With CAM-B3LYP, we obtain for a Cu-on-Co substitution (site 2 of 2) in Co3Se4O10Cl2 (#12) (substituted fraction x = 1/6) (remark: doubtful) a calculated largest E_g near the Fermi energy of 6.196 eV.